First-principles data

Calculations on a tetragonal thulium nickel phosphide TmNi2P2(1 0 0) slab [I4/mmm] (t_film = 3.8 Å) with DFT-PBEsol yield a DOS within ~0.2 eV of E_F of 2.103 states/eV per atom, a spin polarisation in the vicinity of the Fermi level of -78.55 % and a largest on-site spin moment of 1.282 μ_B.
Calculations on the (001) surface of La2AgAs [Cmcm] (8.8 Å film) with DFT-PBEsol yield a specific surface energy of 0.60 J m-2.
With DFT (r2SCAN), we obtain for orthorhombic intermetallic Cu2Ag3Al4 [Fmm2] a volume per atom of 15.0 Å^3/atom.
Calculations on monoclinic hafnium tantalum tungsten carbide Hf3Ta3W2C8 [P2/m] with hybrid DFT (HSE06) yield a DOS within ~0.4 eV of E_F of 0.234 states/eV per atom and a formation energy referenced to the R-3m phases of Ta3WC4 and Hf3WC4 of -8.119 meV per atom.
With DD-r2SCANH+SOC, we obtain for In substituting for Ga in RbGaH2 [Pnma] (1 in 16) a calculated widest band gap in the vicinity of the Fermi level of 2.662 eV and a calculated ε(lowest unoccupied) − ε(highest occupied) of 2.662 eV.
Calculations on Zn substituting for Ga in LaPdGa [P31m] (1 in 9) with DFT-PBEsol yield a substitution energy E_sub of 0.56 eV.
Calculations on the neutral point defect Sn_{Pt} (11-fold site) in tetragonal intermetallic Pt5AlSn [P4/mmm] (28-atom cell, chemical potentials of the pure elements) with TM (remark: doubtful: it includes the strain energy of another functional's geometry) yield a formation enthalpy of -0.33 eV.
Calculations on InBi [P63mc] with hybrid DFT (HSE06) (remark: doubtful: the cell isn't fully relaxed) yield a calculated ε(lowest unoccupied) − ε(highest occupied) of 0.032 eV.